RPBE on r2SCAN+rVV10 geometries gives a shorted capacitor of polar (Pca21) Hf0.5Zr0.5O2 (001) between Ti-ended TiN(111) electrodes (8 cation planes thick, ordered alloy, rock-salt TiN strained to fit the film, abrupt single-domain model, polarization counted from cubic fluorite, with Sc in place of all the outermost cations and 1/2 O removed for each outermost cation at its top interface, at the top electrode) (remark: the same calculation in r2SCAN+rVV10 missed its lab check; electrons in the film probably pin an interface's barrier; includes any change in the interface's bonding) a ferroelectric modulation of the electron barrier height (polarisation away from minus towards the electrode) of 1.49 eV.
TASK on r2SCAN+rVV10 geometries predicts that a ferroelectric Pca2_1 Hf0.5Zr0.5O2(001) film sandwiched between O-terminated IrO2(100) electrodes under short-circuit conditions (8 cation planes thick, ordered alloy, rutile IrO2 strained to fit the film, abrupt single-domain model, polarization counted from cubic fluorite, with 1/2 O added and 1/2 H added for each outermost cation at its top interface, at the top electrode) (remark: the same calculation in r2SCAN+rVV10 missed its lab check; sensitive to spin; includes any change in the interface's bonding) has a ferroelectric modulation of the electron barrier height (polarisation away from minus towards the electrode) of 0.06 eV.
r2SCAN+rVV10 predicts that a ferroelectric Pca2_1 ZrO2(001) film sandwiched between Ti-terminated TiN(111) electrodes under short-circuit conditions (8 cation planes thick, rock-salt TiN strained to fit the film, abrupt single-domain model, polarization counted from cubic fluorite, with 1/2 O removed and 1/2 F added for each outermost cation at its top interface, at the top electrode) (remark: this method missed its lab check; a band edge is near the Fermi level in r2SCAN+rVV10, so carriers may spill into the film; electrons in the film probably pin an interface's barrier; includes any change in the interface's bonding) has a ferroelectric modulation of the electron barrier height (polarisation away from minus towards the electrode) of 0.08 eV.
PBEsol on r2SCAN+rVV10 geometries predicts that a shorted capacitor of wurtzite Al0.67Sc0.33N (0001) between Mo(110) electrodes (8 cation planes thick, ordered alloy with zigzag chains of the rarer cation, bcc Mo strained to fit the film, abrupt single-domain model, with 1/3 N added for each outermost cation at its top interface, at the top electrode) (remark: the same calculation in r2SCAN+rVV10 missed its lab check; an electrode reconstructed; includes any change in the interface's bonding) has a ferroelectric modulation of the electron barrier height (polarisation away from minus towards the electrode) of -0.38 eV.
RPBE on r2SCAN+rVV10 geometries gives a ferroelectric o-phase (Pca21) Hf0.5Zr0.5O2 (001) layer between two grounded Mo (110) contacts (single-domain ordered-alloy slab with 10 cation planes, bcc molybdenum strained to fit it, atomically abrupt interfaces, polarization measured from the cubic fluorite structure) (remark: the same calculation in r2SCAN+rVV10 missed its lab check; includes any change in the interface's bonding) a ferroelectric modulation of the electron barrier height (polarisation away from minus towards the electrode) of 0.11 eV.
PBEsol on r2SCAN+rVV10 geometries gives the short-circuited CoSi2/o-Hf0.5Zr0.5O2/CoSi2 heterostructure (polar Pca2_1 phase, Si-terminated electrodes, all layers (001)-oriented) (8 cation planes thick, ordered alloy, fluorite-type CoSi2 strained to fit the film, abrupt single-domain model, polarization counted from cubic fluorite, with 1/2 O removed and 1/2 N added for each outermost cation at its top interface, at the bottom electrode) (remark: the same calculation in r2SCAN+rVV10 missed its lab check; the electrode is strained by up to 5.1%; includes any change in the interface's bonding) a ferroelectric modulation of the electron barrier height (polarisation away from minus towards the electrode) of 0.05 eV.
PBEsol on r2SCAN+rVV10 geometries gives a ferroelectric Pca2_1 Hf0.5Zr0.5O2(001) film sandwiched between Ta-terminated TaN(111) electrodes under short-circuit conditions (8 cation planes thick, ordered alloy, rock-salt TaN strained to fit the film, abrupt single-domain model, polarization counted from cubic fluorite, with 1/2 F added for each outermost cation at its top interface, at the top electrode) (remark: the same calculation in r2SCAN+rVV10 missed its lab check; an electrode reconstructed; includes any change in the interface's bonding) a ferroelectric modulation of the electron barrier height (polarisation away from minus towards the electrode) of 0.41 eV.